The initial uptake of (1-ethyl-1,4-cyclohexadiene)(ethylbenzene)ruthenium after the inhibitor acetylacetone (enol) (100 Pa; a layer with a one-molecule gap in each cell wherever it stays) on bare TiN(100) against amorphous SiO₂ terminated by 4.1 OH per nm² (precursor at 10 Pa) was studied in transition-state theory on rev-vdW-DF2//r²SCAN+rVV10 (no better than guessing on published processes) (remark: this method missed its lab check on sticking probabilities; first steps on ideal surfaces, not a film's selectivity; one patch of a glass that a learned potential made; the limits are for a further step that takes 1 s or no time; the reference surface relaxed to a lower form; the slab has a lower form; this approach missed its lab check on selectivity; uptake on SiO2 is rough; uptake on TiN(100) is rough), where its lower bound of log10 of the TiN(100)-to-SiO₂ uptake-rate ratio at 150 °C equals -27.7, its lower bound of log10 of the TiN(100)-to-SiO₂ uptake-rate ratio at 250 °C equals -22.4, its lower bound of log10 of the TiN(100)-to-SiO₂ uptake-rate ratio at 350 °C equals -18.7, its log10 of the TiN(100)/SiO₂ uptake rate ratio, upper limit, at 150 °C equals -21.6, its log10 of the TiN(100)/SiO₂ uptake rate ratio, upper limit, at 250 °C equals -14.6 and its log10 of the TiN(100)/SiO₂ uptake rate ratio, upper limit, at 350 °C equals -11.5.